{"compound": "W2RuNi", "space_group": "I4/mmm", "method": "HSE", "calculated band gap [eV]": 0.00}
{"compound": "tetragonal VPd₂Cu", "space_group": "P4/mmm, no. 123", "system": "(1 1 0) facet, film thickness 3.8 Å", "method": "GGA-PBEsol", "calculated band gap [eV]": 0.00}